Computed values

1. gas-phase reaction ScCp2(NEt2) → ScCp2 + NEt2: r2SCAN-D4//PBE0-D3(BJ) (remark: not checked against measurements) bond dissociation enthalpy, ΔH_298 291.0 kJ mol⁻¹
2. gas-phase reaction Zn(tfac)2 → Zn(tfac) + tfac, tfac: trifluoroacetylacetonato: r2SCAN-D4//PBE0-D3(BJ) (remark: not checked against measurements) bond dissociation enthalpy, ΔH_298 416.3 kJ mol⁻¹
3. the gas-phase reaction TiEt4 → TiEt3 + Et: ωB97M(2)//PBE0-D3(BJ) bond dissociation enthalpy, ΔH_298 255.9 kJ mol⁻¹
4. gas-phase reaction WF5(SH) → WF5 + SH: ωB97M-V//PBE0-D3(BJ) (remark: not checked against measurements) bond dissociation enthalpy, ΔH_298 215.8 kJ mol⁻¹, free energy change ΔG for the reaction at 298 K, 1 bar 167 kJ mol⁻¹, free energy change ΔG for the reaction at 500 K, 1 bar 133 kJ mol⁻¹, free energy change ΔG for the reaction at 700 K, 1 bar 101 kJ mol⁻¹